Crystal & System & Theory & Remark & Wave number (harmonic) [cm-1] \\
\hline
amorphous SiO2 with 4.1 OH/nm² & band of the bend of OH bonded to Mo and Si (one mode per cell) at the reacting site before the step O-H* + O-MoOCl3* → (O)2MoOCl2* + HCl (earlier: MoOCl4 binds at O-H and loses Cl as HCl), slab model with a cell area of 1.5 nm² & rev-vdW-DF2 & such values missed their lab check in r2SCAN+rVV10; one small patch, and a learned potential made the glass & 1206 \\